Calculated properties

1. amorphous Si3N4 with surface densities of 4.3 NH2 and 4.3 NH per nm², H2 adsorbed on a full inhibitor layer of methanesulfonic acid (bound by MeSO3H + NH2* → CH3SO3* + NH3; 3.4 per nm²), 1.16 nm² periodic slab model: HSE06-D3(BJ)//r2SCAN+rVV10 (remark: r2SCAN+rVV10 missed its lab check on layers' densities and losses; one patch of a glass that a learned potential made; the slab has a lower form) molecular adsorption energy (negative if bound) -0.08 eV
2. clean Cu(111) surface, (cyclopentadienyl)tris(dimethylamido)hafnium adsorbed on a full inhibitor layer of benzotriazole (bound by benzotriazole → C6H4N3* + ½ H2; 4.7 per nm²), 1.48 nm² periodic slab model: r2SCAN+rVV10 (remark: not checked against measurements) molecular adsorption energy (negative if bound) -0.65 eV
3. amorphous HfO2 with 6.7 OH/nm², tricarbonyl(trimethylenemethane)ruthenium adsorbed on a full inhibitor layer of trimethoxy(propyl)silane (bound by Si(nPr)(OMe)3 + H* → SiC5H13O2* + CH4O; 2.5 per nm²), less one molecule per cell,, 1.19 nm² periodic slab model: optB88-vdW//r2SCAN+rVV10 (remark: not checked against measurements; one patch of a glass that a learned potential made) molecular adsorption energy (negative if bound) -0.90 eV
4. bare Ru(0001), (cyclopentadienyl)tris(dimethylamido)hafnium adsorbed on a full inhibitor layer of isopropanol (bound by iPrOH → C3H7O* + ½ H2; 3.8 per nm²), less one molecule per cell,, 1.57 nm² cell: optB88-vdW//r2SCAN+rVV10 (remark: not checked against measurements) molecular adsorption energy (negative if bound) -1.19 eV
5. amorphous SiO2 with 4.1 OH/nm², dichlorobis(cyclopentadienyl)hafnium adsorbed, 1.45 nm² periodic slab model: rev-vdW-DF2//r2SCAN+rVV10 (remark: not checked against measurements; one patch of a glass that a learned potential made; the reference surface relaxed to a lower form; the slab has a lower form) molecular adsorption energy (negative if bound) -1.22 eV
6. amorphous Al2O3 with 7.2 OH per nm², tricarbonyl(trimethylenemethane)ruthenium adsorbed on a full inhibitor layer of butylphosphonic acid (bound by BuPO3H2 + OH* → PC4H10O3* + H2O; 5.4 per nm²), less one molecule per cell,, 1.11 nm² cell: r2SCAN+rVV10 (remark: not checked against measurements; one patch of a glass that a learned potential made; the reference layer relaxed to a lower form; the slab has a lower form) molecular adsorption energy (negative if bound) -0.60 eV
7. a-Si2N2O surface with 1.7 NH2 nm⁻², 3.4 OH nm⁻² and 3.4 NH nm⁻², Mo(CO)6 adsorbed, 1.18 nm² periodic slab model: r2SCAN+rVV10 (remark: not checked against measurements; one patch of a glass that a learned potential made; the slab has a lower form) molecular adsorption energy (negative if bound) -0.63 eV
8. bare W(110), MoCl5 adsorbed on a full inhibitor layer of thiophene (bound by thiophene → C4H4S*; 2.7 per nm²), 1.48 nm² cell: rev-vdW-DF2//r2SCAN+rVV10 (remark: not checked against measurements; the adsorbed precursor is ionized, so this holds only at about one per cell) molecular adsorption energy (negative if bound) -1.49 eV